r²SCAN run on rock-salt LaSb (Fm-3m) finished: lattice constant a = 6.563 Å; vs experiment: a = 6.475 Å (NaCl type)
PBE+D3 run on Mn2Sc Laves phase finished: lattice constant a = 4.830 Å, lattice constant c = 8.058 Å; vs experiment: a = 5.03, c = 8.19 Å (MgZn2 type (C14))